First-principles data

gaseous SiHFBrI⁻, doublet, anion of: bromofluoroiodosilane by ωB97X-D3(BJ) -> Si–H interatomic distance 1.494 angstrom, Si–F interatomic distance 1.630 angstrom, Si–Br interatomic distance 2.415 angstrom, Si–I interatomic distance 2.702 angstrom, θ_Br-Si-F 97 °, θ_Br-Si-H 97 °
pre-reaction complex of the gas-phase oxidative addition Ni(PF₃)₃ + SiH₂Cl₂ → NiH(SiHCl₂)(PF₃)₃, calculated as a singlet by ωB97X-V -> interatomic distance R(Si-H) for the bond cleaved during the reaction 1.47 angstrom, Mayer bond order of the Si–H bond broken in the reaction 0.94, Ni–Si distance (bond formed in the reaction) 3.34 angstrom, MBO(Ni–Si) for the bond formed during the reaction 0.07, Ni–H distance (bond formed in the reaction) 3.49 angstrom, MBO(Ni–H) for the bond formed during the reaction 0.00
gaseous SiHClI⁺, singlet, cation of: chloroiodosilyl radical by ωB97X-D3(BJ) -> Si–H interatomic distance 1.465 angstrom, Si–Cl interatomic distance 1.955 angstrom, Si–I interatomic distance 2.291 angstrom, θ_Cl-Si-H 116 °, θ_Cl-Si-I 122 °, θ_H-Si-I 122 °
first transition state in the aqueous oxidation of the Si-H bond of Si(GeH3)(SiH3)(OH)-H (a cluster model of SiGe) by HO2⁻, 3 further explicit waters, etchant at 1 mol/L, multistep oxidation; at this point: Si-O forms by B3LYP-D4/C-PCM -> internuclear distance of the scissile Si–H bond to the leaving group 1.514 angstrom, imaginary frequency magnitude 94 cm⁻¹, interatomic distance r(Si-O) for the developing bond 2.311 angstrom, entering group–reaction centre–leaving group angle 176 °
first transition state in the aqueous cleavage of the Si-H bond of Si(OH)3-H by F⁻, 3 further explicit waters, etchant at 1 mol/L, associative path; at this point: Si-F forms by B3LYP-D4/C-PCM -> internuclear distance of the scissile Si–H bond to the leaving group 1.469 angstrom, imaginary frequency magnitude 130 cm⁻¹, interatomic distance r(Si-F) for the developing bond 2.243 angstrom, entering group–reaction centre–leaving group angle 77 °
the transition state of the gas-phase oxidative addition Rh(acac) + SiH2Cl2 → RhH(SiHCl2)(acac), singlet path, step 2 of 2; acac: acetylacetonate by ωB97X-D3(BJ) -> interatomic distance R(Si-H) for the bond cleaved during the reaction 1.63 angstrom, Mayer bond order of the Si–H bond broken in the reaction 0.57, Rh–Si distance (bond formed in the reaction) 2.22 angstrom, MBO(Rh–Si) for the bond formed during the reaction 0.85, Rh–H distance (bond formed in the reaction) 1.66 angstrom, MBO(Rh–H) for the bond formed during the reaction 0.40
intermediate in the aqueous oxidation of the Si-H bond of Si(OSiH3)3-H (a cluster model of silicon's native oxide) by ClO⁻, 3 further explicit waters, etchant at 1 mol/L, multistep oxidation; at this point: adduct by B3LYP-D4/C-PCM -> internuclear distance of the scissile Si–H bond to the leaving group 1.486 angstrom
H + SiH₃N(CH₃)₂ → H₂ + SiH₂N(CH₃)₂ (abstraction, gas phase) by ωB97X-D3(BJ) -> reacting Si-H bond length in reactant 1 1.49 angstrom, Mayer bond index for the Si-H bond that reacts in the first reactant 0.95, Hirshfeld charge of Si in the first reactant 0.34 e
third transition state in the aqueous cleavage of the Si-H bond of Si(GeH3)2F-H (a cluster model of SiGe) by HF2⁻, 3 further explicit waters, etchant at 1 mol/L, associative path; at this point: Si-H breaks and H transfer by B3LYP-D4/C-PCM -> internuclear distance of the scissile Si–H bond to the leaving group 1.682 angstrom, imaginary frequency magnitude 885 cm⁻¹
gas-phase silylation reaction SiHCl₃ + SiH₄ → SiH₃SiCl₃ + H₂ by ωB97X-D3(BJ) -> reacting Si-H bond length in reactant 1 1.47 angstrom, Mayer bond index for the Si-H bond that reacts in the first reactant 0.94, Hirshfeld charge of Si in the first reactant 0.35 e, length of the reacting H–Si bond in the second reactant 1.48 angstrom, H–Si Mayer bond order in the second reactant (reacting bond) 0.96
intermediate in the aqueous oxidation of the Si-H bond of Si(SiH3)2F-H (a cluster model of silicon) by H2O2, 3 further explicit waters, etchant at 1 mol/L, multistep oxidation; at this point: adduct by B3LYP-D4/C-PCM -> internuclear distance of the scissile Si–H bond to the leaving group 1.487 angstrom, interatomic distance between Si and O in the new bond 1.922 angstrom, ∠(new ligand–central atom–leaving group) 88 °
intermediate in the aqueous cleavage of the Si-H bond of Si(SiH3)(NH2)(OH)-H (a cluster model of silicon with nitrogen) by water, 3 further explicit waters, in pure water, associative path; at this point: adduct by B3LYP-D4/C-PCM -> internuclear distance of the scissile Si–H bond to the leaving group 1.486 angstrom